Formula, Symmetry, System, Method, Remark, Result
Co2Nb, "Fd-3m, no. 227", -, SevenNet-0 (machine-learned potential), without LO-TO splitting, highest optical phonon frequency at Γ 299 cm⁻¹
Cr2MoO9, "P4/mmm, no. 123", at p = 5 GPa, GGA-PBEsol, -, lattice constant a 3.643 angstrom; cell length c 10.84 angstrom; mass per unit volume 3.972 g cm⁻³; ⟨dNN⟩ 1.798 angstrom; smallest first-neighbour distance of molybdenum 1.821 angstrom; largest Mo–ligand distance in the first coordination shell 1.884 angstrom
GeBiSbSe4, -, "sheet, +1.2% biaxial strain in its plane", GGA-PBEsol, -, E_strained − E_unstrained 1.956 meV per atom; mean in-plane stress (σxx + σyy)/2 (negative in compression) 1.407 N/m
Al2GaInSe6, "R3, no. 146", -, HSE06@PBE, -, computed band gap 1.13 eV